NbRuFeIn [F-43m], +3% biaxial strain in the (001) plane | BEEF-vdW | atomic volume: 16.1 Å³ per atom
monoclinic TaAs$_2$ [C2/m, No. 12] | PBEsol | atomic volume: 17.7 Å³ per atom
tetragonal Sc$_2$OsAu [P4/mmm, No. 123] | HSEsol | atomic volume: 17.4 Å³ per atom
orthorhombic Ti$_5$Pb [Cmmm, No. 65] | PBEsol | atomic volume: 17.7 Å³ per atom
tetragonal Hf$_5$Zn$_3$ [P4/mmm, No. 123], -2% (001) biaxial strain | PBEsol | atomic volume: 18.4 Å³ per atom
hexagonal Hf$_4$CrC$_2$Te [P-6m2, No. 187] | PBEsol | atomic volume: 16.3 Å³ per atom
triclinic C$_2$H$_7$N$_3$Se$_2$ [P-1, No. 2] | HSE06+D3 | atomic volume: 10.6 Å³ per atom
cubic KYHfTiO$_6$ [F-43m, No. 216], at 2 GPa | PBEsol | atomic volume: 12.3 Å³ per atom
tetragonal Cs$_2$TeO$_2$F$_4$ [I4/mmm, No. 139], at 3 GPa | SevenNet-0 (machine-learned potential) | atomic volume: 19.8 Å³ per atom
tetragonal Nb$_5$Ge$_3$, +1% (100) biaxial strain | PBEsol | atomic volume: 16.7 Å³ per atom
As8Te3 [R-3m] | rev-vdW-DF2 | atomic volume: 24.4 Å³ per atom
monoclinic In$_2$Se$_3$S$_2$ [Cm, No. 8] | r2SCAN+D3(BJ) | atomic volume: 25.8 Å³ per atom
trigonal LaAu$_2$CdGa$_2$ [P-3m1, No. 164], [0001] axis strained uniaxially by +3% | PBEsol | atomic volume: 20.8 Å³ per atom
Mg2CrN3 [C2/c] | PBEsol | atomic volume: 10.9 Å³ per atom
cubic BaGaO$_3$ [Pm-3m, No. 221] | r2SCAN | atomic volume: 12.9 Å³ per atom
tetragonal HgCu$_2$SbS$_4$ [I-42m, No. 121] | N12 | atomic volume: 21.6 Å³ per atom